Computed values

Q: What does r2SCAN+D3(BJ) give for a neutral Ba vacancy in BaSrNCl (R3m) (28-atom cell, from the pure elements)?
A: The formation energy is 4.10 eV.